| formula | symmetry | case | functional | result |
|---|---|---|---|---|
| AgAlS2 | R-3m | +2% biaxial strain in the (0001) plane, other dimensions held | r²SCAN | strain-induced change in total energy 7.244 meV per atom; direction-averaged in-plane stress σip (positive for tension) 2.912 GPa |
| Sn2GeSi | R3m | -1.5% isotropic strain within the (0001) plane | r²SCAN | strain-induced change in total energy 5.925 meV per atom; direction-averaged in-plane stress σip (positive for tension) -2.243 GPa |
| GaMg2PN4 | Pmn2_1 | +0.8% isotropic strain within the (001) plane | r²SCAN | strain-induced change in total energy 1.573 meV per atom; direction-averaged in-plane stress σip (positive for tension) 2.831 GPa |
| silver tetrachloroaurate (AgAuCl4) | C2/c | ε_biax = +2% in the (001) plane, all other strains zero | PET-OMAD-S+D3(BJ) (machine-learned potential) | strain-induced change in total energy 2.417 meV per atom; direction-averaged in-plane stress σip (positive for tension) 0.794 GPa |
| SnGeSi6 | Pmm2 | +1.5% shear strain between [010] and [001] | SevenNet-0 (machine-learned potential) | strain-induced change in total energy 0.602 meV per atom; shear stress σs 0.581 GPa |
| CsNa2BiBr6 | R3 | +1.2% biaxial strain in the (0001) plane | PBEsol | strain-induced change in total energy 0.662 meV per atom; direction-averaged in-plane stress σip (positive for tension) 0.250 GPa |
| PNO | I212121 | -2% biaxial strain in the (010) plane | PBEsol | strain-induced change in total energy 5.948 meV per atom; direction-averaged in-plane stress σip (positive for tension) -3.690 GPa |
| AlGaInN3 | P3m1 | +2% strain along [0001], no Poisson relaxation | r²SCAN | strain-induced change in total energy 5.539 meV per atom; uniaxial normal stress (compression negative) 7.358 GPa |